Calculated properties

BEEF-vdW predicts that a (001)-oriented tetragonal Co2Fe3 surface [I4/mmm] (film thickness 21.1 Å) (remark: doubtful: it includes the strain energy of another functional's geometry) has an E_surf of 2.58 J m⁻².
PBEsol predicts that Al substituting for Pt (7-fold site) in Nb4Pt5Sn5 [P1] (1 in 10) has a net spin magnetic moment per cell of 0.958 μB and a highest spin moment of any atom of 0.268 μB.
r²SCAN+SOC gives a neutral tungsten vacancy (V_W) (site 2 of 3) in trigonal Al2W3Ti3C4 [P3m1] (48-atom supercell, referenced to the pure elements) (remark: doubtful: it includes the strain energy of another functional's geometry) a ΔEf of 0.19 eV.
r²SCAN gives tetragonal InBa2O3Cl [P4/nmm] a lattice constant a of 4.238 Å, a lattice parameter c of 15.07 Å, a density of 5.804 g/cm³, a mean nearest-neighbour (NN) spacing of 2.421 Å and a minimum interatomic distance of 2.090 Å.
LDA gives a (110)-cut slab of AuMgSr2 (thickness ≈ 8 Å, indices referred to the ordered cell, Pt substituted for the outermost Au) a theoretical energy band gap of 0.00 eV.
sX-LDA gives a (110)-oriented tetragonal AgK4Cl5 surface [I4] (film thickness 13.5 Å) a theoretical Eg (direct) of 4.598 eV.
LDA predicts that rhombohedral Ni3C [R-3c] has an average DOS within approximately ±0.4 eV of the Fermi level of 0.619 states/eV per atom.
HSE06 gives a (110)-oriented tetragonal ordered InP0.5Sb0.5 surface [I-42d] (film thickness 4.4 Å) a mean nearest-neighbour (NN) spacing of 2.571 Å, a slab thickness between the outermost nuclei of 3.185 Å and a minimum interatomic distance of 2.492 Å.
HSE06 gives a neutral carbon vacancy (V_C) (site 2 of 4) in monoclinic MoNbZr6C8 [C2/m] (48-atom supercell, referenced to the pure elements) (remark: doubtful: it includes the strain energy of another functional's geometry) a ΔEf of 0.65 eV.
LDA gives a (010)-oriented orthorhombic Zn2MgO3 surface [Pmn2_1] (film thickness 9.6 Å) a VBM depth below vacuum of 5.34 eV.
AM05 predicts that a neutral Si-on-Ge antisite in HfGe2Si3N8 [R-3m] (28-atom cell, from the pure elements) (remark: doubtful: it includes the strain energy of another functional's geometry) has a ΔEf of -1.84 eV.
HSE06 predicts that a (110)-oriented tetragonal In3Ti2 surface [P4/m] (film thickness 9.5 Å) has a theoretical energy band gap of 0.00 eV.